Simulation summary

r2SCAN-L gives Al3N2P in P3m1, No. 156 an atomic volume of 13.2 Å^3/atom. CHGNet 0.3.0 (machine-learned potential) predicts that ZnHfO3 in R3c, No. 161 (+1.5% uniaxial strain along [1-100]) has an atomic volume of 11.8 Å^3/atom. HSE06 predicts that Sc2HfIr3 in P2/m, No. 10 has an atomic volume of 16.8 Å^3/atom. PET-OMat-S (machine-learned potential) predicts that CuAgGa4As2Te4 in C222, No. 21 has an atomic volume of 27.8 Å^3/atom. rVV10 predicts that BaSr2Tl3S3Cl3 in Cm, No. 8 has an atomic volume of 31.7 Å^3/atom. PET-OMAD-S (machine-learned potential) gives Cu2Al3 in P-3m1, No. 164 an atomic volume of 14.5 Å^3/atom. SG4 predicts that delafossite YCuO2 in R-3m has an atomic volume of 15.1 Å^3/atom. AM05 gives RuGa2Al6 in P-62m, No. 189 an atomic volume of 15.7 Å^3/atom. PET-OMAD-S (machine-learned potential) gives Cd3HgS2Te2 in R3m an atomic volume of 29.4 Å^3/atom. PBEsol gives Rb4AlGa3Si2Ge2 in Imm2, No. 44 (+0.8% uniaxial strain along [001]) an atomic volume of 29.4 Å^3/atom. MS-B86bl gives CdTa2O6 in C2/m, No. 12 an atomic volume of 13.8 Å^3/atom. PET-OMat-S (machine-learned potential) predicts that CaLa2Pd3 in P4/mmm, No. 123 has an atomic volume of 24.3 Å^3/atom. PBEsol predicts that Y5B in R-3m, No. 166 has an atomic volume of 27.3 Å^3/atom. LDA predicts that ordered AlAs0.75Sb0.25 in Amm2, No. 38 has an atomic volume of 23.8 Å^3/atom. GFN1-xTB (tight binding) predicts that SnSi3CGe3 in R3m, No. 160 has an atomic volume of 20.8 Å^3/atom. r2SCAN predicts that Na2LiO3 in Cm has an atomic volume of 12.5 Å^3/atom.